DFT results

At the transition-state theory on RPBE//r2SCAN+rVV10 level, the etch step (*O)2ZrF2 + HF(g) → (*O)ZrF3···*OH (HF adding across the Zr-O back bond; once the site has reacted with 1 HF; Zr in place of the reacting Si atom; the site also has a dative bond to *OH) on α-cristobalite SiO2(101) with 4.9 single Si-OH groups per nm² (surface unit cell of 1.63 nm²) (remark: r2SCAN+rVV10 missed its lab check on barriers) shows a base-10 logarithm of the forward rate per unoccupied site in s⁻¹, from the gas at 1 Torr, 600 °C of 2.7.
At the transition-state theory on HSE06-D3(BJ)//r2SCAN+rVV10 level, the reaction SiH3CH3(g) → SiH3* + CH3* (dissociative adsorption) at two neighbouring top atoms (bare Si and bare Si) on otherwise H-terminated Si(111) (surface cell area 1.15 nm²) (remark: r2SCAN+rVV10 missed its lab check on barriers) shows a log10 of the rate in s⁻¹ per unoccupied site for gas-phase reactant at 1 Torr crossing the barrier at 400 °C of -2.3, a log10 of the rate in s⁻¹ per unoccupied site for gas-phase reactant at 1 Torr crossing the barrier at 600 °C of -1.3, a log10 of the rate in s⁻¹ per unoccupied site for gas-phase reactant at 1 Torr crossing the barrier at 800 °C of -0.6, a log10 of the rate in s⁻¹ per unoccupied site for gas-phase reactant at 1 Torr crossing the barrier at 1000 °C of -0.1, a log10(k/s⁻¹) from the adsorbed state at 400 °C of 5.0 and a log10(k/s⁻¹) from the adsorbed state at 600 °C of 6.5.